Computed values

[r2SCAN] SrMg2RuGa [P4/mmm]: Mg quadrupolar coupling magnitude = 16.3 MHz, Mg NQR frequency ν_NQR (highest line) = 4.84 MHz, principal component of the electric field gradient at the ruthenium site = -5.83 ×10²¹ V/m², electric field gradient asymmetry η at the ruthenium nucleus = 0.00, Ru quadrupolar coupling magnitude = 64.8 MHz, Ru NQR frequency ν_NQR (highest line) = 19.4 MHz
[HSE06] C2O3F6 [No. 2]: calculated minimum direct energy gap = 7.44 eV, calculated E_gap with SO coupling = 7.40 eV
[r2SCAN] ScPt6In [No. 123]: average volume per atom = 16.0 Å³ per atom
[r2SCAN] KPtGe2 [No. 63]: interband imaginary permittivity ε″ at 3 eV = 5.8, interband imaginary permittivity ε″ at 5 eV = 5.5